Formula & Space group & Case & Method & WF [eV] \\
\hline
PdIrLa₂As₂O₂ (100) & P-4m2, no. 115 & LaIrAsO-terminated, with LaPdAsO beneath & r²SCAN & 3.62 \\